Simulation summary

Within HSE06 hybrid DFT, a (100)-oriented surface of Ta10W (space group C2/m) (17.5 Å film) is found to have a DOS within ~0.2 eV of EF of 0.842 states/eV per atom.
Within r2SCAN meta-GGA, a neutral O_i center in Ti5NbAl6 (space group Immm) (36-atom cell) is found to have a DOS within ~0.4 eV of EF of 0.678 states/eV per atom.
A neutral Cd_Hg center (next to 4 S) in Cd5Hg2S6Se (space group Imm2) (28-atom cell) was studied in HSE06 hybrid DFT, where its calculated largest eigenvalue gap in the neighborhood of the Fermi level equals 1.335 eV and its calculated HOMO-LUMO gap equals 1.335 eV.
Within mBEEF, a (100)-oriented surface of TiPtPdAu (space group I-4m2) (3.9 Å film) (remark: doubtful: it includes the strain energy of another functional's geometry) is found to have a γ_surf of 1.70 J/m^2.
Within PET-OMat-S (machine-learned potential), the (001) surface of MnAl2Ge (space group Cmcm) (7.9 Å film) is found to have a γ_surf of 1.41 J/m^2.
A (110)-oriented surface of Cs2TcBr6 (space group Fm-3m) (7.4 Å film) was studied in r2SCAN meta-GGA, where its γ_surf equals 0.12 J/m^2.
Within EAM (force field), Mg3ZrCu4 (space group R-3m) is found to have a cell volume per atom of 17.1 Å³/atom.
Within GAM, a neutral V_Sr center in SrAuBi (space group F-43m) (24-atom cell, from the pure elements) is found to have an E_form of 1.77 eV.
PuCoC2 (space group Amm2) was studied in GGA-PBEsol, where its lattice parameter a equals 3.558 Å, its cell parameter along the b axis equals 4.488 Å, its cell length c equals 5.867 Å, its calculated density equals 11.59 g/cc, its average nearest-neighbor distance equals 1.832 Å and its minimum interatomic distance equals 1.403 Å.
Ag3Hg2In3Te8 (space group P-4) was studied in r2SCAN meta-GGA, where its ΔHf equals -0.33 eV atom⁻¹.
A neutral N_i center in Cr5S8 (space group C2/m) (26-atom cell) was studied in PBEsol+DMFT (remark: not the ground state), where its maximum long-time d-shell magnetic moment in the paramagnetic phase equals 2.885 Bohr magnetons and its largest instantaneous d-electron local moment equals 3.161 Bohr magnetons.
Within SevenNet-0 (machine-learned potential), a neutral V_Ba center (8-fold site) in Ba2HgAsSb (space group P-1) (30-atom cell, from the pure elements) is found to have an E_form of 3.26 eV.
Within HSE06 hybrid DFT, the (100) surface of LiAgSO4 (space group I-4) (10.1 Å film) is found to have a calculated minimum direct band gap of 4.712 eV.
Within M06-SX, NiMn2Te4 (space group I4_1/amd) (remark: doubtful) is found to have a largest local spin magnetic moment μ_spin of 4.054 Bohr magnetons.
Pd9Te16N2 (space group P1) (middle pair) was studied in N12, where its DOS within ~0.4 eV of EF equals 0.484 states/eV per atom.
Within SG4, a (100)-oriented film of Au2Ag3 (about 10 Å thick, with Cd for the outermost Ag) (remark: doubtful) is found to have a DOS within ~0.2 eV of EF of 0.312 states/eV per atom.